Simulation summary

Compound & Space group & Method & Reflectance (450 nm) [%] & Reflectance (550 nm) [%] & Reflectance (633 nm) [%] & Reflectance (650 nm) [%] \\
\hline
IrRhMgSi & F-43m & r²SCAN & 49 & 46 & 46 & 47 \\
VCrB & Cmcm & r²SCAN & 54 & 58 & 59 & 59 \\
Y$_6$GeTe$_3$S$_2$ & C2/m & r2SCAN+rVV10 & 28 & 30 & 32 & 32 \\
Al$_2$Cr & Cmcm & r²SCAN & 46 & 53 & 52 & 52 \\
InTi$_8$ & I4/mmm & r²SCAN & 50 & 56 & 58 & 59 \\
Ru$_3$Cr & P6$_3$/mmc & r²SCAN & 69 & 68 & 66 & 65 \\
Zn$_5$Pt$_6$Sc & Cmmm & r²SCAN & 52 & 51 & 52 & 54 \\
SnRh$_4$Y$_3$ & R-3m & r²SCAN & 38 & 40 & 43 & 45 \\
Pd$_2$Te$_2$Se & P2$_1$/m & r²SCAN & 60 & 65 & 65 & 66 \\
Y$_3$LiS$_4$ & Pm-3m & r²SCAN & 4 & 19 & 51 & 54 \\
PtRhSrSi$_2$ & I-4m2 & r²SCAN & 38 & 41 & 53 & 56 \\
Rh$_7$Mg & Fm-3m & r²SCAN & 74 & 82 & 84 & 84 \\
AlRu$_6$Sc$_5$ & Immm & r²SCAN & 42 & 33 & 39 & 45 \\
Zn$_6$Pd$_4$La & P-6m2 & r²SCAN & 55 & 74 & 81 & 81 \\
Zn$_6$AgCo & P4/mmm & r²SCAN & 66 & 67 & 67 & 67 \\
PaTl$_5$S$_6$ & C2/m & r2SCAN+rVV10 & 33 & 28 & 29 & 29 \\
LaIrPdSn2 & P4/nmm & r²SCAN & 45 & 50 & 50 & 51 \\
Nb2NiSe4S2 & C2/m & r2SCAN+rVV10 & 32 & 38 & 37 & 37 \\
CuPt$_3$Ba$_2$Ge$_4$ & P-4m2 & r²SCAN & 45 & 53 & 62 & 62 \\
AlNi$_2$P & P2$_1$/c & r²SCAN & 44 & 50 & 53 & 53 \\
Sr4RhGa3 & Pmm2 & r²SCAN & 44 & 50 & 48 & 49 \\
Bi$_4$Rh$_7$S$_4$ & C2/m & r²SCAN & 48 & 50 & 50 & 50 \\
AuAgMg$_3$ & C2/m & r²SCAN & 78 & 83 & 81 & 81 \\
Zn$_2$AgZr & Cmcm & r²SCAN & 53 & 55 & 55 & 55 \\
Ni3B & Pnma & r²SCAN & 49 & 60 & 63 & 64 \\
Zn$_3$Pd$_7$ & C2/m & r²SCAN & 58 & 62 & 64 & 64 \\
Pd$_2$TiZr$_3$ & P4mm & r²SCAN & 59 & 63 & 65 & 65 \\
ZnCu$_2$Sr & R-3m & r²SCAN & 58 & 67 & 73 & 73 \\
Zr2BiSb2 & P4/mbm & r²SCAN & 48 & 50 & 52 & 53 \\
Al6 Dy2 Pt1 Si4 & R$\bar{3}$m, #166 & r²SCAN & 44 & 53 & 54 & 53 \\
ScZn11Al & C2/m & r²SCAN & 71 & 68 & 66 & 65 \\
ZnPt$_{12}$Y$_3$ & P4/mmm & r²SCAN & 66 & 58 & 50 & 49 \\